Within LAK, CaSn4 intermetallic (space group No. 139) is found to have a formation energy of 0.1 eV/atom. ZrSeH2 (space group No. 160) was studied in MACE-MPA-0 (machine-learned potential), where its formation energy equals -0.8 eV/atom. Sc3InO (space group Pm-3m) was studied in HSE06 (remark: doubtful: it includes the strain energy of another functional's geometry), where its formation energy equals -1.5 eV/atom. Within MS2, MgSb2 (magnesium antimonide) (space group No. 33) is found to have a formation energy of -0.1 eV/atom. Within r²SCAN, InCd2NaSe3S (space group No. 8) is found to have a formation energy of -0.9 eV/atom. Within LDA, SnCd3Te4 (tin cadmium telluride) (space group No. 121) is found to have a formation energy of -0.2 eV/atom. Within LDA, Ti2SnS2Se4 (space group P3m1) (remark: doubtful: it includes the strain energy of another functional's geometry) is found to have a formation energy of -0.9 eV/atom. Y3MgPt4Sb4 (yttrium magnesium platinum antimonide) (space group No. 215) was studied in r²SCAN, where its formation energy equals -1.2 eV/atom.